Computed values

LDA predicts that AgAlSiTeSe₃ (P1, no. 1) has an energy of mixing from AgAlSiTe4 and AgAlSiSe4 in the I-4 structure of 9.554 meV/atom.